{"formula": "diffusion of the pair of substitutional Sn and a vacancy on Ni sites along the (110) twin boundary in MnP-type NiSi", "xc": "r²SCAN", "remark": "not checked against measurements; the defect's lowest form includes an antisite, and might come apart", "segregation energy of the defect from the NiSi lattice interior (negative = trapped at the boundary) [eV]": -1.15}